Calculated properties

Task: estimate the transition-state theory on r²SCAN+rVV10 (no better than guessing on published processes) result for the initial uptake of bis(ethylbenzene)molybdenum after the inhibitor acetic acid (100 Pa; a full layer wherever it stays) on clean Mo(110) compared with amorphous SiO₂ with an OH density of 4.1 nm⁻² (precursor partial pressure 10 Pa) (remark: this method missed its lab check on sticking probabilities; first steps on ideal surfaces, not a film's selectivity; one patch of a glass that a learned potential made; the limits are for a further step that takes 1 s or no time; the slab has a lower form; this approach missed its lab check on selectivity; uptake on SiO2 is rough).
Answer: lower limit of log10 of the uptake-rate ratio Mo(110)/SiO₂ at 150 °C 0.9 and upper bound of log_10(r_Mo(110)/r_SiO₂), r = uptake rate, at 150 °C 2.6